Computed values

With r2SCAN+rVV10, we obtain for layered Cs3Sb2I9 a distance to the next valence band of 0.49 eV.
With r²SCAN, we obtain for Ba5Nb2O10 in Cmc21 a distance to the next valence band of 0.00 eV.
With r2SCAN+rVV10, we obtain for Rb2HgTe2 in Ibam a distance to the next valence band of 0.01 eV.
Calculations on PbVF7 in P-1 with r2SCAN+rVV10 yield a distance to the next valence band of 0.53 eV.
With r²SCAN, we obtain for Ba3PrRhO6 in R-3c a distance to the next valence band of 0.00 eV.
Calculations on YSmK2S4 in P2/m with r2SCAN+rVV10 yield a distance to the next valence band of 0.00 eV.
With r2SCAN+rVV10, we obtain for C12H10CdN6O3 in P-1 a distance to the next valence band of 0.00 eV.
With r2SCAN+rVV10, we obtain for C10H22O2Sn in P-1 a distance to the next valence band of 1.21 eV.
With r2SCAN+rVV10, we obtain for C16H11ClN2O4 in P-1 a distance to the next valence band of 0.00 eV.
With r²SCAN, we obtain for MgC2O4 in P2_1/c a distance to the next valence band of 0.73 eV.
Calculations on Al2ScLa3O9 in P-3m1 with r²SCAN yield a distance to the next valence band of 0.00 eV.
Calculations on C10H14Br2Ru in P-1 with r2SCAN+rVV10 yield a distance to the next valence band of 0.00 eV.
Calculations on InNaTeSe in Cc with r2SCAN+rVV10 yield a distance to the next valence band of 0.27 eV.
Calculations on CeRb2Sb2O6 in C2/m with r2SCAN+rVV10 yield a distance to the next valence band of 0.20 eV.
With r2SCAN+rVV10, we obtain for VSbF10 in P-1 a distance to the next valence band of 0.00 eV.
With r²SCAN, we obtain for WNa3RbO5 in C2/m a distance to the next valence band of 0.01 eV.